First-principles data

crystal & symmetry & functional & remark & computed E_g [eV] \\
\hline
Ca2La2In2N & I4/mmm & HSE & - & 0.00 \\
pyrochlore Dy2Ti2O7 & - & HSE & 4f levels left out & 4.49 \\